wurtzite GaAs | hybrid DFT (HSE06) | calculated direct gap Eg,dir 1.451 eV; vs measured: GaAs (F-43m): band gap 1.42 eV (300 K)